{"compound": "monoclinic Ga₂Al₂AsSb₃", "space_group": "Pm, no. 6", "system": "lead-on-gallium substitution (site 4 of 4), 1-in-8 replacement", "method": "hybrid DFT (HSE06)", "calculated widest gap near the Fermi level [eV]": 0.263, "calculated gap between filled and empty levels [eV]": 0.000}